First-principles data

| crystal | space group | functional | ΔH_f [eV atom⁻¹] |
|---|---|---|---|
| InIrTh | P-62m, hexagonal | r2SCAN | -0.87 |